Simulation summary

* ZrHfO4 (Pc, monoclinic), La_Hf, polar orthorhombic phase, Hf and Zr in alternate (001) planes, charge 0, spin 1/2, about C1 symmetry, nucleus: Zr with 7 O at 2.05 to 2.23 Å, 3.18 Å from the atom with the most spin: PBEsol on HSE06 geometries (remark: a lower, rearranged state exists; the defect's images may have set the spin's place; the isotropic part lacks core polarization) axial hyperfine parameter b of ⁹¹Zr (defined by A∥ = a + 2b) -0.34 MHz